Calculated properties

## vacuum-separated HfO$_2$ ($\bar{1}$11) slab containing 6 cation layers and constructed from the monoclinic structure (space group P21/c), bare, doped with 2 Nd for Hf and 1 O vacancy per 44 Å² cell, dopants in the second cation layer
r2SCAN+rVV10 results
remark: not checked against measurements
mean effective coordination number of Nd: 7.1
mean bond length of Nd: 2.367 Å
mean Bader charge of Nd: 2.15 e
shortest distance from Nd to Nd: 3.63 Å
shortest distance from Nd to O vacancy: 3.45 Å
mean change in the bond vectors far from the dopants: 0.05 Å